{"formula": "V3Cr5", "sg": "Cmmm, orthorhombic", "xc": "r²SCAN", "cell length a [angstrom]": 5.752, "lattice constant b [angstrom]": 8.148, "lattice constant c [angstrom]": 4.068}